Calculated properties

| Formula | Space group | System | Method | Result |
|---|---|---|---|---|
| indium gallium antimonide (In2Ga5Sb7) | I-4m2 | - | DFT (r2SCAN) | lowest optical phonon at the zone centre (negative if imaginary) 32.93 cm⁻¹; mean lattice thermal conductivity at 300 K 13.02 W/(m K); lattice thermal conductivity across the c axis at 300 K 15.13 W/(m K); mean lattice thermal conductivity at 300 K with a single isotope of each element 13.17 W/(m K) |
| magnesium cadmium zinc sulfide (MgCd2Zn2S5) | Imm2 | +1% biaxial strain in the (001) plane, other dimensions held | DFT (r2SCAN) | energy relative to the unstrained cell 1.944 meV/atom; mean in-plane stress, positive in tension 1.355 GPa |